First-principles data

Cu3 O1 Ti3 [Fd-3m, No. 227], Ag at infinite dilution by r2SCAN (remark: it replaces Cu; with a chemical potential of -0.02 eV for the replaced atom) -> heat of solution from its element 0.70 eV
In1 Pt1 Sr1 [Pnma, No. 62], Cr at infinite dilution by r2SCAN (remark: it replaces In; with a chemical potential of -0.7 eV for the replaced atom) -> heat of solution from its element 0.87 eV